| Crystal | System | Theory | Remark | Preferred charge state in the p-type limit (Fermi level at the GaN VBM) [e] | Equilibrium charge state with EF at the conduction band edge of GaN [e] |
|---|---|---|---|---|---|
| O vacancy close to the GaN(0001)/Al2SiO5 interface | 3.0 Å into amorphous Al2SiO5 from interface 1 (Ga face, (0001), of GaN against Al2SiO5), site bonded to 1 Al + 1 Si | DFT (r2SCAN) | one site in one model; shallow levels aren't counted; includes a wider rearrangement of the stack; a lower structure may be missing | 2 | 0.00 |
| N_O near the SiO2/GaN heterointerface on the polar faces | 2.3 Å from the Ga-face GaN (0001) interface (interface 1) into the amorphous SiO2, bonded to 2 Si | hybrid DFT (HSE06) | one site in one model; shallow levels aren't counted | 1 | -1 |
| C substituting for Ga near the interface of Al2O3 on GaN(0001) | d = 5.9 Å into GaN, interface 1: Ga-polar GaN(0001)/Al2O3 | HISS | one site in one model; shallow levels aren't counted | 2 | 0.00 |
| H interstitial at Si3N4/polar GaN interfaces | in a-Si3N4, 1.0 Å from interface 1 with the Ga face (0001) of GaN, relaxed with 1 N bond(s) at charge +1 and 1 Si bond(s) at charge -1 | HISS | one site in one model; shallow levels aren't counted; the defect moves or rebonds away from this site | 1 | -1 |
| Al vacancy near the interface of pseudomorphic Al0.25Ga0.75N on GaN(0001) | Al0.25Ga0.75N side, 4.2 Å from interface 1, adjacent GaN (0001) with Ga polarity, 4 N bonded site | hybrid DFT (HSE06) | one site in one model; shallow levels aren't counted; the defect moves or rebonds away from this site | 4 | -3 |
| an Al vacancy near the interface of pseudomorphic Al0.5Ga0.5N on GaN(0001) | 6.0 Å into the Al0.5Ga0.5N from interface 2, the N face, (000-1), of GaN against Al0.5Ga0.5N, at a site bonded to 4 N | HISS | one site in one model; shallow levels aren't counted; the defect moves or rebonds away from this site; a broken-symmetry spin state | 4 | -3 |